Co3Ru in No. 166, -2% equibiaxial strain in (0001) by optB88-vdW => net magnetic moment 0.96 μB per atom
Cr2Te3 in R-3, +3.6% uniaxial strain along [0001] by LDA => lattice constant a 6.570 Å, lattice constant c 17.72 Å, density 7.322 g/cm³, mean distance to the nearest neighbour 2.652 Å, shortest distance from Te to its first shell of neighbours 2.647 Å, longest distance from Te to its first shell of neighbours 2.670 Å [experiment: unstrained Cr2Te3 (P-31c): density = 7 g/cm³]
MoNb2Se8W in No. 44, (010) in-plane biaxial strain of +3%, no out-of-plane cell relaxation by LDA (remark: doubtful) => density of states within about 0.4 eV of the Fermi level 0.403 states/eV per atom
Zr2TiNiSi4 in Pm by MACE-MPA-0 (machine-learned potential) => formation energy -0.65 eV per atom
calcium dioxide in No. 139 by LDA (remark: doubtful) => hole mass (harmonic mean over directions) 1.806 m_e
Cs2Ag2Br5I in Fmm2 by PBE => volume 36.8 Å³ per atom
AsGa4P3 in No. 38 by GFN1-xTB (tight binding) => volume 22.8 Å³ per atom
LiNaNb2O6 in No. 146, -1% equibiaxial strain in (0001) by PBE => mean electron effective mass 1.23 electron masses
body-centered tetragonal elemental tin in No. 139, -1.2% equibiaxial strain in (110) by LAK => density of states within about 0.2 eV of the Fermi level 0.532 states/eV per atom, mean Fermi velocity 15.30 10⁵ m/s, mean in-plane stress, positive in tension -0.370 GPa
MnPtSe2 in No. 164 by SevenNet-l3i5 (machine-learned potential) => volume 19.8 Å³ per atom
GeN8Si3Sn2 in No. 6, -2% equibiaxial strain in (001) by PBEsol => mean electron effective mass 0.35 electron masses
BaCaO6V2 in No. 187 by PBE => lattice constant a 5.665 Å, lattice constant c 4.706 Å, density 4.765 g/cm³, mean distance to the nearest neighbour 2.117 Å